Simulation summary

compound & system & functional & remark & result \\
\hline
CH$_{3}$NC(CH$_{3}$)NCH$_{2}$ adsorbed on the Co/Si termination of CoSi(100) & - & rev-vdW-DF2 & this method missed its lab check & chemisorption or physisorption energy (negative if bound) -3.12 eV; formation energy relative to CH$_{4}$(g), NH$_{3}$(g) and H$_{2}$(g) 3.02 eV \\
RuCp2 adsorbed on amorphous SiO2 with 4.1 OH per nm² & coverage 0.69 per nm², intact & ωB97M-V//r²SCAN+rVV10 & the same calculation in r2SCAN+rVV10 missed its lab check; one small patch, and a learned potential made the glass; the surface is metastable, as it has a lower form & E$_{slab}$+ads − E$_{slab}$ − E$_{ads}$,free -1.04 eV \\
adsorbed CF$_{4}$ on fluorinated monoclinic-phase HfO$_{2}$(001) with a bridging F density of 7.6 nm⁻² & molecular adsorption, coverage 0.95 nm⁻² & HSE06-D3//r²SCAN+rVV10 & not checked against measurements; one of several forms of this termination; the surface is metastable, as it has a lower form & E$_{slab}$+ads − E$_{slab}$ − E$_{ads}$,free -0.26 eV \\
adsorbed cyclic CH(SiH$_{3}$)CHCHCHCH on the NiSi(111) surface exposing both Ni and Si & - & optB88-vdW//rev-vdW-DF2 & the same calculation in rev-vdW-DF2 missed its lab check & chemisorption or physisorption energy (negative if bound) -1.74 eV; formation energy relative to SiH$_{4}$(g), CH$_{4}$(g) and H$_{2}$(g) 4.22 eV \\